First-principles data

Formula  Space group  System  Theory  Ionization potential [eV]
MgSn3O4  C2/m  sheet, 2 layers  r2SCAN+D3(BJ)  4.82
CdSnBi2 (110) surface  I-42d, #122  7.1 Å film  DFT-r2SCAN  4.43